First-principles data

hexagonal AgScTe2 [P6_3mc]; DFT-HSE06; formation energy from the elements -0.98 eV atom⁻¹
Te3Se3 [Cm], (001) surface; r2SCAN+rVV10; surface energy γ 0.16 J m⁻²
rhombohedral Sn6GeAs7 [R-3]; DFT-r2SCAN; formation energy from the elements -0.01 eV atom⁻¹
monoclinic MgTiO2F2 [Pc]; r2SCANh (remark: without LO-TO splitting); highest phonon wavenumber at q = 0 (without LO–TO splitting) 846 cm⁻¹
hexagonal Ti2NbO3 [P-62m]; r2SCAN+U; formation energy from the elements -2.44 eV atom⁻¹
triclinic Al11O15N [P1], (1 -1 0) face; DFT-r2SCAN (remark: may be polar); surface energy γ 1.72 J m⁻²
tetragonal CuBe4 [I-4]; DFT-r2SCAN; density 3.87 g/cm3; decomposition energy (negative if stable) 5 meV/atom; cohesive energy of the solid 3.91 eV atom⁻¹; N(EF) 0.13 per eV per atom
rhombohedral CeThO4 [R-3m]; DFT-HSE06; V/N 13.8 Å³/atom
Li2PdSi [P42/mmc], (101) surface; DFT-r2SCAN; work function φ 2.71 eV
tetragonal ordered Cd0.75Zn0.25SnAs2 [P-4], (1 0 0) face, same orientation, cut at a different position; r2SCAN+rVV10; surface energy γ 0.87 J m⁻²
orthorhombic Ta4V5CrGe2 [Amm2]; DFT-r2SCAN; maximum local magnetic moment 0.89 μB; saturation magnetic polarisation Js 0.00 T; magnitude of the spin polarisation of the Fermi-level density of states 0.00 %
monoclinic YOF (yttrium oxyfluoride) [C2/c], temperature: 300; DFT-r2SCAN; phonon thermal conductivity along the c axis at 300 K from r2SCAN Boltzmann transport calculations 2.33 W/(m·K)